{"formula": "PdCu2Te6", "sg": "P-31m, #162", "xc": "LDA", "DOS near EF (about ±0.2 eV) [states/eV per atom]": 0.545}
{"formula": "V2Ni7", "sg": "C2/m, #12", "xc": "r²SCAN", "DOS near EF (about ±0.2 eV) [states/eV per atom]": 0.911}